Calculated properties

When BaTiO3 (Pm-3m) is measured, the band gap is 3.41 eV (thermal gap from high-temperature equilibrium conductivity (above 600 C), conductivity minimum vs PO2). According to DD-RSH-CAM, cubic BaTiO3 has a calculated E_gap of 4.14 eV.
At the r²SCAN level, Ag5Cu3 (P2/m) (+0.8% biaxial strain in the (001) plane) shows a calculated E_gap of 0.00 eV.
When MgBi2O6 (P42/mnm) is measured, the optical gap is 1.61 eV (diffuse reflectance). According to HSE12, MgBi2O6 (P-42_1m) has a calculated E_gap of 0.25 eV.
At the SOGGA level, C16H48Ge4In2P2 (P-1) shows a calculated E_gap of 3.70 eV.
At the HSE06 level, Fe3B (Pnma) shows a calculated E_gap of 0.00 eV.
At the LDA level, LaSn (Cmcm) shows a calculated E_gap of 0.00 eV.
According to HSE06, Bi4SSeTe4 (R3m) has a calculated E_gap of 0.49 eV.
According to DD-RSH-CAM, H5NCl2 (Imm2) (+5.4% shear strain between [010] and [001]) has a calculated E_gap of 9.14 eV.
According to r²SCAN, ordered Sr0.25Ca0.75Cu (P3m1) (+2% uniaxial strain along [1-100], other dimensions held) has a calculated E_gap of 0.00 eV.
According to evGW0@PBEsol, Al3B3N3SbP2 (P31m) (+1.5% biaxial strain in the (0001) plane) has a calculated E_gap of 1.35 eV.
At the LDA level, CsNpCuS3 (Cmcm) (+3% uniaxial strain along [010]) shows a calculated E_gap of 0.00 eV.
According to LDA, NbRu2Cu (P4/mmm) (on the lattice of NbRu2Pt) has a calculated E_gap of 0.00 eV.
According to LDA, HgCd2S2Te (P3m1) has a calculated E_gap of 0.00 eV.
According to BEEF-vdW, PtCu6Al7 (P2/m) has a calculated E_gap of 0.00 eV.
At the LDA level, AlAsSe (P2_1/m) shows a calculated E_gap of 0.82 eV.
At the r2SCAN+D3(BJ) level, P4SO7 (P-1) shows a calculated E_gap of 4.36 eV.
At the HSE06 level, MoCu (Pmma) shows a calculated E_gap of 0.00 eV.
At the r²SCAN level, Ir7Al (Fm-3m) shows a calculated E_gap of 0.00 eV.
According to HSE06, Cu3ClI2 (Imm2) has a calculated E_gap of 2.46 eV.
At the HSE06 level, KNaTl2Cl8 (I-4) (-1% uniaxial strain along [100]) shows a calculated E_gap of 3.49 eV.
At the HSE06 level, Pb3STeSe (C2/m) (-2.4% biaxial strain in the (100) plane) shows a calculated E_gap of 0.55 eV.
According to optB88-vdW, MgCd4S4Te (R3m) (+2.4% uniaxial strain along [0001]) has a calculated E_gap of 0.00 eV.
According to LDA, Sn3S4Te2 (P3m1) (on the lattice of Mo3S4Te2) has a calculated E_gap of 0.00 eV.
According to HSE06, MnGeO2 (Cmc2_1) (+2% biaxial strain in the (010) plane, other dimensions held) has a calculated E_gap of 2.35 eV.